Computed values

Crystal & Symmetry & System & Method & Result \\
\hline
K4RuN6O12 & R-3 & Ru_{i} (q = 0) center, vs. pure elements, 46 atoms/cell & DFT-PBEsol & formation energy E_f 2.08 eV \\
TaMnPt2 & I4/mmm & - & PBEsol+SOC & magnetic moment 0.67 Bohr magnetons per atom \\